Simulation summary

Crystal  Space group  Case  Theory  Calculated band-gap energy [eV]
rhombohedral Al8AsP3Sb4  #160  uniaxially strained by +2% along [11-20]  HSE06@PBE  0.89